crystal	space group	system	method	IP [eV]
Mo2SeS3	P21/m	(001) surface	r2SCAN+rVV10	5.27
Ca3GaAs3	Pnma	(100) surface	r2SCAN meta-GGA	3.42